Task: estimate the r²SCAN+rVV10 with HSE06 band edges result for a V_Cu center in AgCu₂NbSe₄ in P4̄2m, No. 111 (growth conditions most conducive to defect formation).
Answer: ΔE_f(q = 0) with the Fermi energy at the VBM 1.14 eV and ΔE_f(q = -1) with the Fermi energy at the VBM 1.31 eV